First-principles data

Compound & Case & Theory & Shortest adsorbate-surface F(ads)···In(surf) contact (non-bonded) [Å] & Largest change in S–F bond distance upon adsorption [Å] \\
\hline
SF$_6$ bound to hydroxylated bixbyite-phase In$_2$O$_3$(111), areal density of bridging OH 3.4/nm² & molecular adsorption, coverage 0.56 nm⁻² & r²SCAN+rVV10 & 2.94 & 0.006 \\